Simulation summary

According to DD-r2SCAN, Ga on Zr's site next to Nb on Zr's site in monoclinic ZrO2 in P21/c (in its lowest form at each charge) (remark: not checked against measurements) has a relaxation volume (charge 0) of -6.0 Å³, a slope of the formation energy with tensile biaxial strain in the (001) plane (charge 0) of 232 meV/% and a slope of the formation energy with tensile strain under uniaxial stress along [100] (charge 0) of 43 meV/%.
According to r2SCAN on HSE06 geometries, a hafnium–vacancy defect pair (Hf_Si–V_N) in beta-silicon nitride (q = 0, S = 1/2, 3-fold coordinated N site with a mean Si–N distance of 1.73 Å, approximate Cs symmetry) has a net spin on all the Hf atoms of 0.27 electrons, a net spin on all the N atoms of 0.29 electrons and a net spin on all the Si atoms of 0.45 electrons.
According to ωB97M-V//r2SCAN+rVV10, HNMe2 adsorbed on 4H-SiC(000-1), with one H on each top C atom (coverage 1.02 per nm², intact) (remark: not checked against measurements) has an adsorption energy (negative if bound) of -0.36 eV.
According to HSE06 ΔSCF on r2SCAN geometries, a Ga atom (with a share of the trapped electrons; neighbours O at 1.85, 1.88 and 1.89 Å; nearest metal Zn at 2.45 Å; 4.6 Å from the defect) at interstitial H (charge -1; as a hydroxyl; nearest metals Zn at 2.6 Å, Zn at 2.7 Å, In at 3.0 Å, Ga at 3.5 Å and In at 3.8 Å) in InGaZnO4 in a low-density amorphous state at 4.75 g/cm³ (remark: not checked against measurements; a learned potential made the glass; the structure isn't a minimum in HSE06; metals trap two of the electrons, and in HSE06 such forms are almost never as stable as charge +1; includes a lasting rearrangement of the glass; without the cell's charged background, about 0.2 eV higher per unit of positive charge) has a core-level Ga 2p binding-energy shift (relative to its element's mean in the defect-free film) of -0.96 eV.
At the r2SCAN meta-GGA level, an O vacancy near the interface of orthorhombic HfO2(100) on amorphous SiO2 (3.0 Å into the orthorhombic HfO2 from interface 1, total charge 0, reaction: among the atoms of the O vacancy + H2, a step that breaks Hf-H and forms Hf-H and Hf-H) (remark: one path at one site in one model; a more direct path may be much lower; the start was held apart, and is no minimum; a doubtful saddle; no saddle lies above both ends; only H's modes are counted; not checked against measurements) shows a zero-point correction to the forward barrier (with hydrogen) of 0.000 eV, a zero-point correction to the forward barrier (with deuterium) of 0.000 eV, a zero-point correction to the reverse barrier (with hydrogen) of 0.000 eV, a zero-point correction to the reverse barrier (with deuterium) of 0.000 eV, a zero-point correction to the reaction energy (with hydrogen) of 0.000 eV and a zero-point correction to the reaction energy (with deuterium) of 0.000 eV.
At the level of a mean-field microkinetic model on optB88-vdW//rev-vdW-DF2 (worse than guessing on published processes), the thermal (non-plasma) ALD of Ni on Ni(111), a Ni(CH2CHCH2)Cp half-cycle followed by a (CH3)3CNH2 half-cycle (doses: 10 Pa for 2 s then 100 Pa for 10 s, with 5 s purges) (remark: this model missed its lab check; the model has no sink for the precursor's carbon, so any that stays limits growth; no growth of Ni, with solid C favoured; that may be false, as this functional puts deposition too far uphill) shows a net Ni growth per cycle (100 °C) of 0.00 atoms/nm², a net Ni growth per cycle (200 °C) of 0.00 atoms/nm², a net Ni growth per cycle (300 °C) of 0.00 atoms/nm² and a net Ni growth per cycle (400 °C) of 0.0053 atoms/nm².
According to r2SCAN ΔSCF on r2SCAN+rVV10 geometries, a C atom (in C4H11O3Ti; bonded to 2 H, O and C; one of 2 alike) of the adsorbed product of the step O-Ti(OEt)3* + H2O → O-Ti(OH)(OEt)2* + EtOH (earlier: Ti(OEt)4 monomer binds at O-H and loses OEt as EtOH) on hydroxylated anatase TiO2(001), with 4.7 terminal OH per nm² (coverage 0.78 per nm²) (remark: its lab check passed, but had no case like this; the real surface's full reconstruction is left out; the product may have lower forms) has a core-level C 1s binding energy (from the vacuum level of the adsorbate-free surface, calibrated to one measured line) of 291.53 eV.
At the r2SCAN meta-GGA level, an O atom (bonded to 1 In, 1 Ga and 1 Zn; 3.39 Å from the defect) at an O vacancy holding one H (charge +1; as H on metal; the missing O was bonded to 4 In; nearest metals In at 2.1 Å, In at 2.3 Å, In at 2.3 Å, In at 2.5 Å and In at 3.1 Å) in amorphous multicomponent oxide with In, Ga and Zn cations in a mole ratio of 3:1:1 (remark: not checked against measurements; a learned potential made the glass; without the cell's charged background, about 0.2 eV higher per unit of positive charge; with the core hole its sign may differ) shows an initial-state O 1s binding-energy shift (relative to its element's mean in the defect-free film) of 0.18 eV and an initial-state O 1s binding-energy shift (relative to the same atom without the defect) of 0.02 eV.
At the binary-encounter-Bethe (BEB) theory on Hartree-Fock orbitals with an ωB97M-V threshold level, gaseous Ga(allyl) (name: (allyl)gallium) (remark: this method missed its lab check) shows a peak total electron-impact ionization cross section of 11.1 Å².
According to HSE06 on HSE06+D3(BJ) geometries, a Hf atom (bonded to 6 O at 1.94 to 2.55 Å; 1.9 Å from the defect's centre; 2.4 Å into the amorphous HfO2 from the interface) at an O vacancy (charge 0; 4.2 Å into the amorphous HfO2 from the interface) in a stack of amorphous HfO2 on monolayer WSe2 (remark: one small model of the interface) has an intrinsic-atomic-orbital (IAO) charge of Hf (ground state) of 1.32 e.
According to one-shot HSE06 on r2SCAN+rVV10 orbitals and geometries, an isolated slab with 6 metal-atom layers built from bulk ferroelectric Pca21 HfO2 in the (100) orientation (polar axis [001], bare (1×2) slab, 2 In on Hf sites and 1 oxygen vacancy per 51 Å², dopants in the 2nd cation layer) (remark: not checked against measurements) has a solution energy (taking up bixbyite In2O3 and giving off monoclinic HfO2) of 0.722 eV per In.
At the DFT (PBEsol) level, Hf-doped Σ5 (001) twist grain boundary in fcc Cu (one solute per 0.64 nm² of boundary area) (remark: only its sign in r2SCAN was checked against measurements; may depend strongly on the coverage) shows a Rice-Wang change in the work of separation per solute atom (negative if embrittling) (solute at its most stable site on either fracture surface) of 0.54 eV.
According to PBEsol on HSE06 geometries, interstitial H (charge +1; 1.0 Å into the amorphous SiO2 from the interface; nearest its centre are H at 0.0 Å, O at 1.0 Å and O at 2.1 Å) in a stack of o-Hf0.5Zr0.5O2(100) on a-SiO2 (remark: atoms' shifts narrowly missed their lab check; one small model of the interface; the alloy is an ordered stand-in) has an initial-state O 1s binding-energy shift caused by the defect (one atom 3.2 Å from the defect's centre, the highest in value of 3 sorts there) of 0.34 eV, an initial-state Si 2p binding-energy shift caused by the defect (one atom 3.3 Å from the defect's centre) of 0.17 eV and an initial-state O 1s binding-energy shift caused by the defect (one atom 3.5 Å from the defect's centre) of 0.17 eV.
At the BEEF-vdW on rescaled rev-vdW-DF2 geometries level, Cl at a subsurface interstitial site of the Si/Ti-terminated Ti5Si3(0001) surface (2.1 × 10¹⁴ Cl atoms/cm², most stable position down to a depth of 2.15 Å) (remark: the same calculation in rev-vdW-DF2 missed its lab check on pure metals; run without spin, though it may be magnetic) shows an absorption energy (Cl taken from gaseous HCl minus ½ H2, negative if exothermic) of -0.18 eV and an energy relative to Cl on the surface of 2.43 eV.
At the rev-vdW-DF2 level, the SiCl3–Cl bond-breaking step SiCl4* → SiCl3* + Cl* on Si-terminated Mo3Si(110) with 3.0 CO nm⁻² preadsorbed (periodic surface cell of 1.35 square nanometres) (remark: DFT didn't follow the whole path) shows a Si-Cl distance in the transition state (breaking bond) of 2.15 Å, a magnitude of the transition state's imaginary frequency (rigid slab) of 101 cm-1, a net Bader charge on the adsorbate in the transition state of -0.21 e and a zero-point correction to the forward barrier of -0.02 eV.
According to HSE06 hybrid DFT, helium hopping between interstitial positions in rutile germanium dioxide (path: the lowest for long-range travel along one line, charge 0) (remark: not checked against measurements) has a lowest principal value of the saddle's elastic dipole less the ground state's orientation average (positive if it expands the crystal) of -0.1 eV, a middle principal value of the saddle's elastic dipole less the ground state's orientation average (positive if it expands the crystal) of 0.9 eV and a highest principal value of the saddle's elastic dipole less the ground state's orientation average (positive if it expands the crystal) of 0.9 eV.